First-principles data

Ag4CuLa5 in P4/mmm, no. 123
functional: r2SCAN
colour parameter L*: 77
a*: -5
CIELAB b*: 4
chroma C*: 7

In6SrBa in P-6m2, no. 187
functional: r2SCAN
volume-normalized absorption cross section of a small nanosphere in water (400–700 nm): 16 μm²/μm³
volume-normalized absorption cross section of a small nanosphere in water (700–1350 nm): 4.1 μm²/μm³